1. HfNbPtSe6 (P3m1): PBE near-Fermi-level density of states (DOS, window half-width ≈ 0.2 eV) 0.331 states/eV per atom
2. NbMoTiVSi4 (Pmm2), -1.2% biaxial strain in the (010) plane: PBEsol near-Fermi-level density of states (DOS, window half-width ≈ 0.2 eV) 0.538 states/eV per atom, energy relative to the unstrained structure 3.140 meV per atom, mean in-plane stress (negative in compression) -2.885 GPa
3. PtTl4 (Im-3m): LAK near-Fermi-level density of states (DOS, window half-width ≈ 0.2 eV) 0.613 states/eV per atom
4. ordered Zr0.25Ti0.75Si (Pm): r²SCAN+SOC near-Fermi-level density of states (DOS, window half-width ≈ 0.2 eV) 0.277 states/eV per atom